Calculated properties

r2SCAN with independent particles and r2SCANh's gap, where absorption reaches 1 per μm predicts that monoclinic O16SrTa6 in Cm (gap: own, wavelength: 589, thickness: 500) (remark: by direct transitions alone, 0.78 eV above the indirect gap) has a photon energy at α = 1 × 10⁴ cm⁻¹ of 4.57 eV.